Simulation summary

## trigonal ordered Hf2.5Zr0.5CN2 (P-3m1, #164)
MACE-MPA-0 (machine-learned potential) results
bulk modulus K: 273 GPa

## trigonal ordered ZrS0.5SeTe0.5 (P3m1, #156)
rVV10 results
bulk modulus K: 35 GPa

## L12 TaCo3 (Pm-3m, #221)
PET-OMat-S (machine-learned potential) results
bulk modulus K: 225 GPa

## tetragonal intermetallic RhNiAl2 (P4/mmm, #123)
PW91 results
bulk modulus K: 179 GPa

## rhombohedral ordered Ge0.25Si0.75 (R3m, #160)
DFT-PBEsol results
bulk modulus K: 84 GPa

## orthorhombic ordered InP0.25As0.75 (Cmmm, #65)
SevenNet-l3i5 (machine-learned potential) results
bulk modulus K: 61 GPa

## monoclinic ordered Na0.5Li0.5Pd3 (C2/m, #12)
PET-OMat-S (machine-learned potential) results
bulk modulus K: 108 GPa

## rhombohedral lead cadmium selenide PbCdSe2 (R-3m, #166)
SevenNet-0 (machine-learned potential) results
bulk modulus K: 55 GPa

## monoclinic tantalum tungsten molybdenum phosphide TaW2MoP4 (Cm, #8)
PET-OMAD-S (machine-learned potential) results
bulk modulus K: 224 GPa

## SrSn3 (Pm-3m)
DFT-PBEsol results
bulk modulus K: 48 GPa

## cubic PbZrO3 (Pm-3m)
DFT-PBE results
bulk modulus K: 156 GPa
measured: PbZrO3 (orthorhombic (I), Pbam): bulk modulus 154 GPa (Birch-Murnaghan fit with K' fixed at 4, high-pressure X-ray diffraction)

## orthorhombic ordered Ga0.5In0.5ZrN2 (Cmmm, #65)
PET-OMat-S (machine-learned potential) results
bulk modulus K: 178 GPa

## trigonal ordered Hg0.5Zn0.5S (P3m1, #156)
DFT-PBE results
bulk modulus K: 58 GPa

## rhombohedral ordered Ta0.25Nb0.75C (R-3m, #166)
DFT-PBEsol results
bulk modulus K: 326 GPa

## cubic intermetallic NbMo (Pm-3m, #221)
DFT-PBE results
bulk modulus K: 217 GPa

## tetragonal ZnGeHf2P4 (I-4, #82)
PET-MAD-S 1.6 (machine-learned potential) results
bulk modulus K: 64 GPa